## Ti2H3 (Pn-3m)
DFT-PBE results
magnetic moment: 0.00 μB per atom

## SrY2Al2O7 (I4/mmm)
DFT (r2SCAN) results
calculated least direct gap: 4.87 eV